DFT results

1. Pm2PrCs3S6 (C2/m): r2SCAN+rVV10 energy of formation -2.1 eV per atom
2. Zn2Au2Mg2La (R-3m): r²SCAN states at the Fermi level per eV per atom of its element (La 5d) 1.73, states at the Fermi level per eV per atom of its element (La 4f) 0.16, states at the Fermi level per eV per atom of its element (Au 5d) 0.068, states at the Fermi level per eV per atom of its element (Zn 3d) 0.009
3. PtMnBaO6 (P312): HSE06 calculated least direct gap 1.56 eV
4. BaIrCuGa (R3m): r²SCAN resistivity times mean free path along worst axis 45.0 ×10⁻¹⁶ Ω m²
5. BeTlRbBr4 (P2_1/m): r2SCAN+rVV10 band centre from the valence band top (filled shells, Br 4p) -1.22 eV
6. HfRu3Ga2 (P-3m1): r²SCAN volume 15 Å³ per atom
7. C12H9FN2O (Cc): r2SCAN+rVV10 elastic constant (C46) 5.3 GPa
8. USc2Mg3N6 (C2/m): r²SCAN electrons per atom (filled shells, N 2p) 4.3, band centre from the valence band top (filled shells, N 2p) -2.06 eV
9. ThRb2S3 (C2/m): r2SCAN+rVV10 electron mass (at 17° from the normal to the bc plane) 0.86 m_e, electron mass (along b) 0.94 m_e, electron mass (at 17° from c) 1.2 m_e
10. VCrGaO6 (P4_2nm): r2SCAN+U net moment 0.2 μB per atom
11. VScTe2O8 (P2_1/c): r2SCAN+rVV10 hole mass (at 9° from the normal to the bc plane) 5.8 m_e, hole mass (along b) 8.8 m_e, hole mass (at 9° from c) 11 m_e
12. PdNi2Se4 (P-1): r²SCAN states at the Fermi level 0.54 per eV per atom
13. WNi6Au (P4/mmm): r²SCAN energy of formation 0.0 eV per atom
14. InCuPtPd (I-4m2): r²SCAN colour CIELAB (L*) 80, colour CIELAB (a*) 1, colour CIELAB (b*) 3, colour CIELAB (C*) 3
15. V4MnO12 (C2): r2SCAN+U field gradient Vzz (Mn) -3.42 ×10²¹ V/m², field gradient's asymmetry (Mn) 0.34, quadrupole coupling size (Mn) 27.3 MHz, highest NQR line (Mn) 8.01 MHz
16. AlAsO4 (C222_1): r²SCAN calculated least direct gap 4.97 eV